Computed values

Within HSE06, magnesium at a substitutional site in silicon (Si) (charge +1, spin 3/2, about Td symmetry, nucleus: Si with 4 Si at 2.35 to 2.36 Å, 7.73 Å from the atom with the most spin, mean of 12 alike) is found to have a net spin on the atom (in its Voronoi cell) of 0.016 electrons, a net s spin on the atom (in its PAW sphere) of 0.001 electrons, a net p spin on the atom (in its PAW sphere) of 0.007 electrons and a net d spin on the atom (in its PAW sphere) of 0.001 electrons.
Within r2SCAN on HSE06 geometries, a nitrogen interstitial defect in monoclinic hafnia (charge +2, spin 1/2, about C1 symmetry, nucleus: Hf with 7 O at 2.06 to 2.27 Å and 1 N at 2.40 Å, 2.4 Å from the atom with the most spin) is found to have a net spin on the atom (in its Voronoi cell) of -0.008 electrons.
Within PBEsol on HSE06 geometries, Cr on Si's site in 4H-SiC [P63mc] (4H polytype, charge +1, spin 1/2, on the hexagonal site of Si, about C1 symmetry, nucleus: Si with 4 C at 1.87 to 1.91 Å, 3.1 Å from the atom with the most spin, the lower in isotropic coupling's size of 2 such) is found to have a net spin on the atom (in its Voronoi cell) of 0.005 electrons.